Simulation summary

Ti5Ru [P4/mmm, #123] / PET-OMat-S (machine-learned potential) / formation energy from the elements: -0.22 eV atom⁻¹